Computed values

Calculations on LaCuO3 (Ama2, No. 40) with r2SCAN (remark: signs depend on the cell's orientation) yield a piezoelectric coefficient d15 of -7.0 pC/N, a piezoelectric coefficient d24 of -1.0 pC/N, a piezoelectric coefficient d31 of -0.3 pC/N, a piezoelectric coefficient d32 of -1.2 pC/N and a piezoelectric coefficient d33 of -0.8 pC/N.
Calculations on ZnBeSe2 (Cm) with r2SCAN (remark: signs depend on the cell's orientation) yield a piezoelectric coefficient d11 of -0.7 pC/N, a piezoelectric coefficient d12 of 0.3 pC/N, a piezoelectric coefficient d13 of 0.5 pC/N, a piezoelectric coefficient d15 of -0.6 pC/N, a piezoelectric coefficient d24 of 2.1 pC/N and a piezoelectric coefficient d26 of 1.4 pC/N.
With r²SCAN+rVV10 and r²SCAN, we obtain for KPrSiS4 (P2_1, No. 4) (remark: signs depend on the cell's orientation) a piezoelectric coefficient d14 of -1.5 pC/N, a piezoelectric coefficient d16 of -3.4 pC/N, a piezoelectric coefficient d21 of 0.0 pC/N, a piezoelectric coefficient d22 of 14.4 pC/N, a piezoelectric coefficient d23 of -4.5 pC/N and a piezoelectric coefficient d25 of -2.3 pC/N.
Calculations on Zn3Al2S6 (R3, No. 146) with r2SCAN (remark: signs depend on the cell's orientation) yield a piezoelectric coefficient d11 of 0.4 pC/N, a piezoelectric coefficient d14 of 1.0 pC/N, a piezoelectric coefficient d15 of -4.6 pC/N, a piezoelectric coefficient d22 of 0.0 pC/N, a piezoelectric coefficient d31 of -1.5 pC/N and a piezoelectric coefficient d33 of 1.8 pC/N.